Ga in place of one Nb atom 4.1 Å below the Si-terminated NbSi2(10-12) surface / rev-vdW-DF2 / height of Ga above the clean surface's top atoms -4.06 Å / displacement of Ga from the lattice site 0.30 Å / distance from Ga to the nearest Si 2.57 Å / distance from Ga to the nearest Nb 2.90 Å / Bader charge of Ga 0.20 e / largest displacement of a host atom 0.24 Å
Ga substituting for one Co atom at a depth of 4.3 Å in Co/Si-terminated CoSi(100) / rev-vdW-DF2 / height of Ga above the clean surface's top atoms -4.32 Å / displacement of Ga from the lattice site 0.04 Å / distance from Ga to the nearest Si 2.49 Å / distance from Ga to the nearest Co 2.56 Å / Bader charge of Ga 0.30 e / largest displacement of a host atom 0.22 Å
single Ga impurity on a lattice site in the uppermost plane of the stepped (321) surface of Mo / rev-vdW-DF2 / height of Ga above the clean surface's top atoms 0.15 Å / displacement of Ga from the lattice site 0.15 Å / distance from Ga to the nearest Mo 2.72 Å / Bader charge of Ga -0.24 e / largest displacement of a host atom 0.07 Å
single substitutional Ga impurity in the surface plane of Al(111) / rev-vdW-DF2 / height of Ga above the clean surface's top atoms 0.13 Å / displacement of Ga from the lattice site 0.13 Å / distance from Ga to the nearest Al 2.86 Å / Bader charge of Ga -0.45 e / largest displacement of a host atom 0.02 Å
Ga in place of one Ni atom in the top plane of the Ni-terminated δ-Ni2Si(100) surface, axes b < a < c / rev-vdW-DF2 / height of Ga above the clean surface's top atoms 0.47 Å / displacement of Ga from the lattice site 0.48 Å / distance from Ga to the nearest Si 2.58 Å / distance from Ga to the nearest Ni 2.63 Å / Bader charge of Ga 0.25 e / largest displacement of a host atom 0.30 Å
substitutional Ga at a top-layer Al site of the Al/Rh-terminated RhAl(110) surface / rev-vdW-DF2 / height of Ga above the clean surface's top atoms 0.14 Å / displacement of Ga from the lattice site 0.14 Å / distance from Ga to the nearest Rh 2.60 Å / distance from Ga to the nearest Al 2.99 Å / Bader charge of Ga 0.37 e / largest displacement of a host atom 0.02 Å
single substitutional Ga impurity in the surface plane of Ru(0001) / rev-vdW-DF2 / height of Ga above the clean surface's top atoms 0.23 Å / displacement of Ga from the lattice site 0.23 Å / distance from Ga to the nearest Ru 2.76 Å / Bader charge of Ga 0.24 e / largest displacement of a host atom 0.05 Å
Ga in place of one Si atom 0.6 Å below the Si-terminated hexagonal MoSi2(10-11) surface / rev-vdW-DF2 / height of Ga above the clean surface's top atoms -0.39 Å / displacement of Ga from the lattice site 0.19 Å / distance from Ga to the nearest Si 2.60 Å / distance from Ga to the nearest Mo 2.66 Å / Bader charge of Ga 0.11 e / largest displacement of a host atom 0.06 Å
Ga in place of one Si atom 4.2 Å below the Ru/Si-terminated CsCl-type RuSi(110) surface / rev-vdW-DF2 / height of Ga above the clean surface's top atoms -4.22 Å / displacement of Ga from the lattice site 0.01 Å / distance from Ga to the nearest Ru 2.55 Å / distance from Ga to the nearest Si 2.92 Å / Bader charge of Ga 0.58 e / largest displacement of a host atom 0.06 Å
Ga-substituted IrSi(011) (Si-terminated, one Si → Ga, site depth 1.5 Å), shortest axis b, longest axis c / rev-vdW-DF2 / height of Ga above the clean surface's top atoms -1.60 Å / displacement of Ga from the lattice site 0.12 Å / distance from Ga to the nearest Ir 2.51 Å / distance from Ga to the nearest Si 2.61 Å / Bader charge of Ga 0.61 e / largest displacement of a host atom 0.16 Å
Ga_Cu defect 2.5 Å below the Cu(110) surface / rev-vdW-DF2 / height of Ga above the clean surface's top atoms -2.47 Å / displacement of Ga from the lattice site 0.00 Å / distance from Ga to the nearest Cu 2.51 Å / Bader charge of Ga 0.29 e / largest displacement of a host atom 0.04 Å
substitutional Ga at the Ta site 3.3 Å below the Si-terminated TaSi₂(101̄2) surface / rev-vdW-DF2 / height of Ga above the clean surface's top atoms -3.22 Å / displacement of Ga from the lattice site 0.45 Å / distance from Ga to the nearest Si 2.53 Å / distance from Ga to the nearest Ta 2.89 Å / Bader charge of Ga 0.19 e / largest displacement of a host atom 0.25 Å